DFT results

triclinic Si<sub>2</sub>Te<sub>2</sub>I [P-1], freestanding sheet, 4L by PBEsol+D3(BJ) -> electron affinity 3.12 eV
K5AuBi2 [R-3m], neutral K vacancy (next to 6 Bi and 8 K), 32-atom cell, from the pure elements by LDA (remark: doubtful: it includes the strain energy of another functional's geometry) -> defect formation energy 1.20 eV
monoclinic Ca<sub>3</sub>Mg<sub>7</sub>Ag<sub>4</sub> [C2/m], In<sub>Mg</sub> defect (site 2 of 4), 1 out of 21 by HSE06 -> density of states within about 0.4 eV of the Fermi level 0.445 states/eV per atom
tetragonal ordered MgS<sub>0.5</sub>Te<sub>0.5</sub> [I-42d] by PBEsol -> bulk modulus 46 GPa
monoclinic Y<sub>2</sub>O<sub>3</sub> [C2/m], Au<sub>Y</sub> defect (site 1 of 3), with 16.7% gold by r²SCAN (remark: doubtful: the cells may differ in a second way, such as a distortion that only some of them made, so their differences needn't come from the stated change) -> mean distance from the doped site to its 7 nearest neighbours 2.515 Å, change in volume per atom 1.150 %
trigonal Cd<sub>2</sub>ZnSSe<sub>2</sub> [P3m1] by HSE06 -> computed widest gap near the Fermi level 1.608 eV, computed gap between filled and empty levels 1.608 eV
stannite Cu<sub>2</sub>CdSnSe<sub>4</sub> [I-42m], Pd<sub>Cu</sub> defect, with 10% palladium by HSE06 -> computed gap between filled and empty levels 0.000 eV
tetragonal MgYScPd<sub>3</sub> [I4/mmm] by r²SCAN -> volume 18.5 Å³/atom
orthorhombic Ru<sub>5</sub>Ir<sub>6</sub>Co(001) [Immm], d<sub>slab</sub> = 17.0 Å by PBEsol -> net moment 0.03 μB/atom
monoclinic ordered La<sub>3</sub>As<sub>1.5</sub>Sb<sub>0.5</sub>Bi [C2/m] by PBEsol -> volume 31.7 Å³/atom
Ta5Nb3W8 [Cmm2] by PET-OMAD-S (machine-learned potential) -> bulk modulus 226 GPa
Ca2RuRhO6 [C2/m], (110) surface, 5.9 Å film by WC -> density of states within about 0.2 eV of the Fermi level 0.494 states/eV per atom, spin polarisation near the Fermi level 23.35 %, largest spin moment on one atom 0.766 μB
monoclinic MgY<sub>3</sub>O [C2/m], B<sub>O</sub> defect, 1 out of 7 by PBEsol -> substitution energy 6.12 eV
Ta<sub>3</sub>WRu<sub>2</sub>, thin film exposing the (101) face, slab thickness ca. 9 Å, Miller indices {310} referred to the underlying cubic lattice by HSE03 -> work function 4.27 eV
tetragonal NpAsS [P4/nmm] by MS1 -> computed band gap 0.00 eV
orthorhombic Si<sub>4</sub>CGe<sub>3</sub> [Pmm2], neutral V<sub>Ge</sub> defect (site 1 of 2), 32-atom simulation cell, with respect to the elemental phases by r²SCAN -> defect formation energy 2.33 eV
rhombohedral RuCo<sub>3</sub>Ge<sub>3</sub>Si [R3], neutral Ru<sub>Ge</sub> defect, 32-atom supercell by LDA -> density of states within about 0.4 eV of the Fermi level 0.777 states/eV per atom, net spin moment of the cell 0.004 μB, largest spin moment on one atom 0.003 μB
orthorhombic Ta<sub>2</sub>Ge(100) [Pnma], d<sub>slab</sub> = 13.6 Å by LDA -> work function 3.36 eV
monoclinic TiMo<sub>3</sub>Te<sub>8</sub> [Cm], Cl<sub>Te</sub> defect (site 1 of 4), 1 out of 16 by LDA -> density of states within about 0.4 eV of the Fermi level 0.427 states/eV per atom
rhombohedral Al<sub>2</sub>Te<sub>3</sub> [R-3] by PBEsol -> energy of formation -0.34 eV/atom; vs experimental value: Al2Te3 (phase not stated): formation enthalpy -0.676 eV/atom (298 K, combustion microbomb calorimetry)
tetragonal Fe<sub>4</sub>CoPd<sub>2</sub>Ni [P4mm] by PET-OMat-S (machine-learned potential) -> bulk modulus 143 GPa
monoclinic V<sub>2</sub>Mo<sub>5</sub>(100) [C2/m], d<sub>slab</sub> = 9.6 Å by r²SCAN -> mean distance to the nearest neighbour 2.588 Å, distance between the film's outermost nuclei 8.594 Å, shortest distance between two atoms 2.532 Å
monoclinic NiAuTe<sub>4</sub> [P2/m], As<sub>Au</sub> defect, 1 out of 4 by HSE06 -> density of states within about 0.4 eV of the Fermi level 0.397 states/eV per atom
monoclinic BiIn<sub>3</sub>Sb<sub>2</sub>Te<sub>9</sub> [Cm] by HSE06+D3(BJ) (remark: doubtful: it includes the strain energy of another functional's geometry) -> energy of formation -0.24 eV/atom